Computed values

orthorhombic Si₂H₆S [Pbcn] by HSE06 hybrid DFT -> calculated band gap 5.61 eV
cubic ordered In₀.₁₂₅Ga₀.₈₇₅As [F4̄3m] by GW (G0W0 from r2SCAN) -> calculated band gap 1.10 eV